Calculated properties

diamond cubic elemental silicon, Ir_i, charge 0, spin 1/2, about Cs symmetry, nucleus: Ir with 6 Si at 2.33 to 2.44 Å, part of the defect, 2.33 Å from the atom with the most spin
functional: hybrid DFT (HSE06)
remark: transition-metal guests' couplings missed their lab check; much of the isotropic part may be the PAW potential's error; the PAW potential made test molecules' isotropic parts too large; the orbital term is left out, and may be large; the isotropic part lacks core polarization; in a test radical the isotropic part was over 25% off the all-electron value
principal value of A(¹⁹³Ir) with the smallest absolute value: -40.8 MHz
¹⁹³Ir A-tensor principal component (middle by magnitude): -41.0 MHz
principal value of A(¹⁹³Ir) with the largest magnitude: -56.5 MHz